{"formula": "MnRuCoSn", "sg": "F-43m", "xc": "r2SCAN meta-GGA", "elastic stiffness c12 [GPa]": 132.0, "elastic stiffness c44 [GPa]": 111.2, "maximum atom-resolved spin moment [Bohr magnetons]": 3.562, "Hill-averaged Poisson ratio": 0.287, "polycrystalline P-wave velocity [km/s]": 5.362, "isotropic aggregate VS [km/s]": 2.928}
{"formula": "Co2PtNi", "sg": "I4/mmm", "xc": "DFT (PBEsol)", "elastic stiffness c12 [GPa]": 210.0, "elastic stiffness c13 [GPa]": 181.7, "elastic stiffness c33 [GPa]": 358.5, "elastic stiffness c44 [GPa]": 140.9, "maximum atom-resolved spin moment [Bohr magnetons]": 1.772, "Hill-averaged Poisson ratio": 0.296}
{"formula": "Mn3Ni", "sg": "#139", "xc": "DFT (PBEsol)", "remark": "doubtful", "elastic stiffness c12 [GPa]": 160.7, "elastic stiffness c13 [GPa]": 131.5, "elastic stiffness c33 [GPa]": 301.9, "elastic stiffness c44 [GPa]": 188.7, "maximum atom-resolved spin moment [Bohr magnetons]": 1.424, "Hill-averaged Poisson ratio": 0.214}
{"formula": "FeRh2Ge", "sg": "I4/mmm", "xc": "DFT (PBEsol)", "elastic stiffness c12 [GPa]": 192.4, "elastic stiffness c13 [GPa]": 191.7, "elastic stiffness c33 [GPa]": 301.1, "elastic stiffness c44 [GPa]": 84.89, "maximum atom-resolved spin moment [Bohr magnetons]": 3.015, "Hill-averaged Poisson ratio": 0.352}
{"formula": "CrNbCN", "sg": "#160", "xc": "r2SCAN meta-GGA", "elastic stiffness c12 [GPa]": 153.1, "elastic stiffness c13 [GPa]": 159.0, "elastic stiffness c33 [GPa]": 417.6, "elastic stiffness c44 [GPa]": 156.3, "maximum atom-resolved spin moment [Bohr magnetons]": 2.251, "Hill-averaged Poisson ratio": 0.242}
{"formula": "MgMnRhPt", "sg": "#216", "xc": "DFT (PBEsol)", "elastic stiffness c12 [GPa]": 129.4, "elastic stiffness c44 [GPa]": 105.3, "maximum atom-resolved spin moment [Bohr magnetons]": 3.613, "Hill-averaged Poisson ratio": 0.295, "polycrystalline P-wave velocity [km/s]": 4.886, "isotropic aggregate VS [km/s]": 2.633}
{"formula": "NbFeIrAl", "sg": "F-43m", "xc": "DFT (PBEsol)", "elastic stiffness c12 [GPa]": 212.1, "elastic stiffness c44 [GPa]": 107.1, "maximum atom-resolved spin moment [Bohr magnetons]": 1.057, "Hill-averaged Poisson ratio": 0.370, "polycrystalline P-wave velocity [km/s]": 5.420, "isotropic aggregate VS [km/s]": 2.459}